First-principles data

Task: estimate the ωB97M-V//r2SCAN+rVV10 with a CCSD(T) cluster correction result for the etch step (*O)3Si(OH) + HF(g) + HF(g) → (*O)3SiF + HF(g) + H2O(g) (HF replacing OH, with a second HF as the proton's relay) on amorphous SiO2 (4.1 OH/nm²) (one Si at the site coordinated before the step to O at 1.60, 1.63, 1.64 and 1.64 Å, 1.45 nm² simulation cell) (remark: not checked against measurements; one patch of a glass that a learned potential made; one site of one small amorphous model; the surface is metastable, as it has a lower form).
Answer: co-adsorption energy of both molecules before reaction (negative if bound) -1.11 eV, reaction energy (from the separated reactants to the separated products) -0.28 eV, reaction energy (from the separated reactants to the adsorbed products, before desorption) -1.44 eV and desorption energy of both gaseous products 1.15 eV

Task: estimate the RPBE//r2SCAN+rVV10 result for the etch step (*Si)2(*SiH)SiF + HF(g) + H2O(g) → (*Si)(*SiH)SiF2 + *SiH + H2O(g) (HF breaking the Si-Si back bond, with H2O as the proton's relay; biaxially strained by -2%) on (100) silicon with a 2×1 dimer reconstruction and every dimer atom singly H-terminated (1.14 nm² supercell) (remark: not checked against measurements).
Answer: co-adsorption energy of both molecules before reaction (negative if bound) -0.23 eV, reaction energy (from the separated reactants to the separated products) -0.28 eV, reaction energy (from the separated reactants to the adsorbed products, before desorption) -0.10 eV and desorption energy of the gaseous product -0.18 eV

Task: estimate the rev-vdW-DF2//r2SCAN+rVV10 result for the etch step *In + *OH + HF(g) + H2O(g) → *In-F + H2O(g) + H2O(g) (HF turning OH into H2O, with H2O as the proton's relay, with its F going to In) on amorphous InGaZnO4 (6.9 OH/nm²) (surface unit cell of 1.16 nm²) (remark: not checked against measurements; one patch of a glass that a learned potential made; the surface is metastable, as it has a lower form).
Answer: co-adsorption energy of both molecules before reaction (negative if bound) -1.67 eV, reaction energy (from the separated reactants to the separated products) -0.45 eV, reaction energy (from the separated reactants to the adsorbed products, before desorption) -1.59 eV and desorption energy of both gaseous products 1.13 eV

Task: estimate the HSE06-D3(BJ)//r2SCAN+rVV10 with a ωB97M-V cluster correction result for the etch step (*N)2(*NH)SnF + HF(g) + H2O(g) → (*N)2SnF2···*NH2 + H2O(g) (HF adding across the Sn-N back bond (to *NH), with H2O as the proton's relay; Sn in place of the reacting Si atom) on β-Si3N4(0001) with a mixed termination of 6.0 NH2 nm⁻² and 6.0 NH nm⁻² (1.50 nm² supercell) (remark: not checked against measurements).
Answer: co-adsorption energy of both molecules before reaction (negative if bound) -1.23 eV, reaction energy (from the separated reactants to the separated products) -1.13 eV, reaction energy (from the separated reactants to the adsorbed products, before desorption) -1.58 eV and desorption energy of the gaseous product 0.45 eV

Q: What does RPBE//r2SCAN+rVV10 give for the etch step (*Ge)SiI3 + HF(g) + H2O(g) → *GeH + H2O(g) + SiI3F(g) (HF breaking the last Si-Ge back bond, with H2O as the proton's relay) on H/Ge(111) at a coverage of one H on every top-layer Ge atom (1.25 nm² supercell) (remark: not checked against measurements)?
A: The co-adsorption energy of both molecules before reaction (negative if bound) is -0.27 eV, the reaction energy (from the separated reactants to the separated products) is -1.33 eV, the reaction energy (from the separated reactants to the adsorbed products, before desorption) is -0.98 eV and the desorption energy of both gaseous products is -0.34 eV.

Task: estimate the HSE06-D3(BJ)//r2SCAN+rVV10 result for the etch step *HfCl2 + *O + HF(g) + H2O(g) → *HfCl2-F + *O-H + H2O(g) (HF splitting its H-F bond over HfCl2 and O, with H2O as the proton's relay) on chlorinated (-111) surface of monoclinic HfO2, with 2.3 terminal and 6.9 bridging Cl per nm² (at a site where one Hf atom starts bonded to O at 1.98, O at 2.03, O at 2.06, O at 2.17, O at 2.31, Cl at 2.42, Cl at 2.73 Å, 1.31 nm² cell) (remark: not checked against measurements; includes the strain of a crowded layer).
Answer: co-adsorption energy of both molecules before reaction (negative if bound) -0.82 eV, reaction energy (from the separated reactants to the separated products) 1.11 eV, reaction energy (from the separated reactants to the separated products, at the best site found) -1.02 eV and reaction energy (from the separated reactants to the adsorbed products, before desorption) 0.41 eV

Q: What does rev-vdW-DF2//r2SCAN+rVV10 give for the etch step (*Si)2GeF2 + HF(g) + H2O(g) → (*Si)GeF3 + *SiH + H2O(g) (HF breaking the Ge-Si back bond, with H2O as the proton's relay; once the site has reacted with 1 HF) on Si0.5Ge0.5(100)(2×1) with one H per dimer atom (one Ge at the site coordinated before the step to F at 1.74 and 1.76 Å and Si at 2.39 and 2.39 Å, 1.22 nm² simulation cell) (remark: not checked against measurements; one random arrangement of the alloy)?
A: The co-adsorption energy of both molecules before reaction (negative if bound) is -0.91 eV, the reaction energy (from the separated reactants to the separated products) is 0.10 eV, the reaction energy (from the separated reactants to the separated products, at the best site found) is -0.21 eV and the reaction energy (from the separated reactants to the adsorbed products, before desorption) is -0.27 eV.